Within r2SCAN+rVV10, a freestanding nanosheet of polar Pmn2_1-phase HfO2 with (011) faces and 5 cation layers (indexed on a 3.4 × 5.1 × 3.8 Å cell, 1×2 cell, with 1 × (O²⁻ added on the positive face and O²⁻ taken off on the negative face) per 87 Å² cell) (remark: not checked against measurements; it may have no barrier to the lower form; only metastable) is found to have a cation layer 1–2 spacing (numbering from the +P face) of 3.023 angstrom, a cation layer 2–3 spacing (numbering from the +P face) of 3.031 angstrom, a cation layer 3–4 spacing (numbering from the +P face) of 3.056 angstrom and a cation layer 4–5 spacing (numbering from the +P face) of 3.022 angstrom.
Within r2SCAN+rVV10, a vacuum-separated Hf0.5Zr0.5O2 (011) slab containing 7 cation planes and constructed from the nonpolar orthorhombic structure (space group Pbcn) (pristine surface, alternating planes of hafnium and zirconium, indexed using lattice parameters 4.9, 5.7 and 5.2 Å) (remark: not checked against measurements) is found to have a cation sublattice layer spacing L1–L2 (L1 at the face with the higher vacuum level E_vac) of 1.569 angstrom, a cation sublattice layer spacing L2–L3 (L1 at the face with the higher vacuum level E_vac) of 1.953 angstrom, a cation sublattice layer spacing L3–L4 (L1 at the face with the higher vacuum level E_vac) of 1.953 angstrom, a cation sublattice layer spacing L4–L5 (L1 at the face with the higher vacuum level E_vac) of 1.953 angstrom, a cation sublattice layer spacing L5–L6 (L1 at the face with the higher vacuum level E_vac) of 1.930 angstrom and a cation sublattice layer spacing L6–L7 (L1 at the face with the higher vacuum level E_vac) of 1.576 angstrom.
Within r2SCAN+rVV10, a vacuum-separated ZrO2 (110) slab containing 8 cation layers and constructed from the monoclinic structure (space group P21/c) (after adsorption of 2 H2O per 39 Å² on each of the two surfaces) (remark: not checked against measurements) is found to have an interlayer separation Δz between cation planes 1 and 2 (plane 1 at the surface, two-face average) of 1.423 angstrom, an interlayer separation Δz between cation planes 2 and 3 (plane 1 at the surface, two-face average) of 2.173 angstrom, an interlayer separation Δz between cation planes 3 and 4 (plane 1 at the surface, two-face average) of 1.491 angstrom and an interlayer separation Δz between cation planes 4 and 5 (plane 1 at the surface, two-face average) of 2.143 angstrom.